Calculations on N at the O position next to interstitial Cu in low quartz (SiO$_2$) (charge 0, atom: Si with 3 O at 1.63 to 1.64 Å and 1 N at 1.66 Å, 1.7 Å from the defect) with HSE06 ΔSCF on r2SCAN geometries (remark: such values missed their lab check; the frozen core may make Si's shifts 10 to 20% too large) yield a Si 2p core-level shift (CLS) referenced to the ideal bulk crystal of -1.06 eV.

Calculations on the reaction RuCl2(CO)3* + Si(CH3)3* → RuCl(CO)3* + SiCl(CH3)3* on Ru(0001) with harmonic transition-state theory on r2SCAN+rVV10//rev-vdW-DF2 (remark: the same calculation in rev-vdW-DF2 missed its lab check on barriers; an earlier saddle may be higher) yield a lg(k$_f$/s⁻¹) at 200 °C, site-normalised, unit coverages of -4.7, a lg(k$_f$/s⁻¹) at 300 °C, site-normalised, unit coverages of -1.8, a lg(k$_f$/s⁻¹) at 400 °C, site-normalised, unit coverages of 0.3 and a log10 of the site-normalized backward rate constant in s⁻¹ at unit coverages, 300 °C of 2.4.

Calculations on interstitial O next to interstitial O in β-Si$_3$N$_4$ (charge -1, spin 1/2, about C1 symmetry, nucleus: O with 2 Si at 1.64 to 1.69 Å, part of the defect, 2.24 Å from the atom with the most spin) with HSE yield an oxygen-17 hyperfine interaction tensor eigenvalue closest to zero of -16.7 MHz, an oxygen-17 hyperfine interaction tensor eigenvalue with the middle absolute value of -17.0 MHz, a principal component of A(¹⁷O) with the largest absolute value of -62.3 MHz and a core contribution to the ¹⁷O Fermi contact term of 12.0 MHz.

Calculations on an O atom (bonded to 1 In, 1 Ga and 1 Zn at 1.82 to 2.10 Å) in melt-quenched amorphous InGaZnO$_4$ (quench rate 3 K/ps) (quenched structure 5, no defects) with r2SCAN with semicore states (remark: such values missed their lab check; a learned potential made the glass) yield a ¹⁷O quadrupole coupling constant (C_Q) of 3.57 MHz.

Calculations on a surface O atom (bonded to Hf, and to Hf of the adsorbate; accepting an H bond from O; level with the adsorbate-free surface's top heavy atom) beside the adsorbed product of the step O-H* + Hf(OMe)4 → O-Hf(OMe)3* + MeOH on hydroxyl-covered monoclinic HfO$_2$($\bar{1}$11) with OH densities of 2.3 nm⁻² (terminal) and 2.3 nm⁻² (bridging) (adsorbed at a surface density of 0.76 × 10¹⁴ per cm²) with PBEsol ΔSCF on r2SCAN+rVV10 geometries (remark: its lab check passed, but had no case like this; the product may have lower forms) yield an O 1s core ionization energy (relative to the vacuum level of the surface with no adsorbate, calibrated using one experimental peak) of 535.16 eV and an O 1s BE shift from the substrate signal of -0.19 eV.

Calculations on a Cl atom (in CH3AlCl; bonded to Al) of reacted AlMe2Cl (split into CH3AlCl (on Si) and CH3 (on Si)) on bare Si(100), with buckled dimers (p(2×2)) (coverage 0.85 per nm²) with HSE06 ΔSCF on r2SCAN+rVV10 geometries (remark: its lab check passed, but had no case like this; other products may be lower) yield a Cl 2p3/2 core ionization energy (relative to the vacuum level of the surface with no adsorbate, calibrated using one experimental peak) of 203.29 eV.